First-principles data

Task: estimate the DFT-PBEsol result for orthorhombic CoMoTaTi (space group Imm2).
Answer: DOS near E$_F$ (about ±0.4 eV) 1.071 states/eV per atom, electron spin polarization in an energy window around E$_F$ 3.36 % and max. atomic spin moment m$_s$ 0.331 μB